First-principles data

the Nb1 Si6 Ta1 W1 (1 0 0) surface (Fmm2) (9.2 Å film) was studied in HSE03, where its theoretical energy gap equals 0.0 eV.